DFT results

* CH₄ on the fluorinated rutile SnO₂(110) surface carrying 4.7 terminal and 4.7 bridging F atoms per nm², undissociated, 0.78 molecules/nm²: r²SCAN+rVV10 closest nonbonded contact between adsorbate C and surface F 3.06 Å, largest change in C–H bond distance upon adsorption 0.003 Å